| Formula | Symmetry | System | Theory | Magnetic ions' share of the states at the poorer edge of the gap by DMFT, taken as 0 if there is no gap or a wide band sets it [%] |
|---|---|---|---|---|
| VPdAu | Pmmn | double counting: fixed, bands: r2scan, kelvin: 600 | r2SCAN+DMFT at 600 K with a fixed double counting | 0.00 |